Computed values

Task: estimate the PBE0-D3(BJ)//ωB97X-D3(BJ) result for the product complex of the gas-phase silylation HfCl4 + SiH2Cl2 → Hf(SiHCl2)Cl3 + HCl (singlet) (remark: not checked against measurements).
Answer: H − H(separated reactants) at 298 K 152.4 kJ/mol

Q: What does RPBE give for H migration along the Σ5 (310)[001] symmetric tilt grain boundary in fcc Rh (remark: the same calculation in r2SCAN missed its lab check)?
A: The segregation energy from the Rh lattice interior, most stable bulk site as reference (negative = stable segregation) is -0.29 eV.

Q: What does ωB97M-V//ωB97X-D3(BJ) give for gaseous TiCl3(OPh) (name: trichloro(phenoxo)titanium) (remark: not checked against measurements; far from the other functionals)?
A: The vertical detachment energy (VDE) of the anion is 3.30 eV.

Task: estimate the ωB97X-D3(BJ) result for the reactant complex of the gas-phase ligand exchange Ru(MeCp)2 + AlH3 → RuH(MeCp) + AlH2(MeCp) (calculated as a singlet).
Answer: separation of the aluminum and carbon atoms between which the reaction forms a bond 2.40 Å and Mayer bond order of the Al–C bond formed in the reaction 0.34